First-principles data

When rutile HfO2 in P42/mnm is calculated with DFT-PBE, the calculated band gap is 4.06 eV. In the lab, HfO2 (phase not stated) shows a band gap of 5.9 eV.